First-principles data

formula & space group & functional & result \\
\hline
Cu$_2$ZnSnTe$_2$Se$_2$ & Fmm2 & r2SCAN+rVV10 & stiffness matrix element C$_{44}$ 33.6 GPa; stiffness matrix element C$_{55}$ 33.6 GPa; stiffness matrix element C$_{66}$ 14.9 GPa \\
Mo$_6$Cr$_7$ & R$\bar{3}$m & DFT-r2SCAN & average atomic basin volume of molybdenum from Bader analysis 15.7 Å^3; average atomic basin volume of chromium from Bader analysis 11.5 Å^3 \\
Cu2Au3Al2 & Immm & DFT-r2SCAN & mean net atomic charge of Cu from Bader analysis -0.11 e; mean net atomic charge of Au from Bader analysis -1.01 e; mean net atomic charge of Al from Bader analysis 1.63 e \\
SrIn$_2$Sn$_2$ & P$\bar{3}$m1 & DFT-r2SCAN & 450 nm reflectance 61 %; 550 nm reflectance 59 %; 633 nm reflectance 52 %; 650 nm reflectance 51 % \\
FrGa(SO$_4$)$_2$ & P$\bar{3}$ & DFT-r2SCAN & S–O nearest-neighbor distance 1.45 Å; Ga–O nearest-neighbor distance 1.96 Å; Fr–O nearest-neighbor distance 3.15 Å \\
Y(SeO3)F & P-1 & DFT-r2SCAN & Se–O nearest-neighbor distance 1.67 Å; Y–F nearest-neighbor distance 2.19 Å \\
Y5Tl3 & P63/mcm & DFT-r2SCAN & DOS(E$_F$) 1.08 per eV per atom \\
NiFe2I8 & C2/m & r2SCAN+U+rVV10 & calculated direct gap E$_g$^dir 1.35 eV; calculated band gap with SOC 1.13 eV \\
Sc4BBr2Cl3 & C2/m & DFT-r2SCAN & partial DOS of Sc 3d states at E$_F$ per eV and Sc atom 0.91; partial DOS of B 2p states at E$_F$ per eV and B atom 0.052; partial DOS of Br 4p states at E$_F$ per eV and Br atom 0.024; partial DOS of Cl 3p states at E$_F$ per eV and Cl atom 0.033 \\
VMnSb & F$\bar{4}$3m & DFT-r2SCAN & atomic volume 19 Å³/atom \\
KLaGeSe4 & P21 & r2SCAN+rVV10 shifted to the HSE06 gap & calculated onset energy in excess of the band gap E$_g$ 0.22 eV; direct-transition absorption onset at α = 10 × 10⁴ cm⁻¹ 3.44 eV; 589 nm absorption coefficient due to k-conserving transitions 0.00 per μm; ideal solar cell efficiency η (thickness L = 0.5 μm, direct absorption) 8.1 % \\
Sr16V8O31 & P1 & DFT-HSE06 & size of the largest magnetic moment inside any vanadium atomic sphere 1.41 μ_B \\
Ba2ZnBi3 & Pmm2 & r2SCAN+rVV10 & zz component of the Zn electric-field-gradient tensor in its principal axis system 6.60 ×10²¹ V/m²; Zn quadrupolar asymmetry parameter η$_Q$ 0.10; size of the Zn NMR quadrupolar coupling C$_Q$ 19.5 MHz; highest-frequency Zn NQR line 5.83 MHz \\
KAg$_2$Be$_2$F$_7$ & R32 & DFT-r2SCAN & effective mass of electrons 0.92 m0 \\
LaAgSn & Pnma & DFT-r2SCAN & partial DOS of La 5d states at E$_F$ per eV and La atom 0.53; partial DOS of La 4f states at E$_F$ per eV and La atom 0.036; partial DOS of Ag 4d states at E$_F$ per eV and Ag atom 0.032; partial DOS of Sn 5s states at E$_F$ per eV and Sn atom 0.005; partial DOS of Sn 5p states at E$_F$ per eV and Sn atom 0.14 \\
Ba$_5$P$_8$ & C2/m & r2SCAN+rVV10 & mean net atomic charge of Ba from Bader analysis 1.35 e; mean net atomic charge of P from Bader analysis -0.84 e \\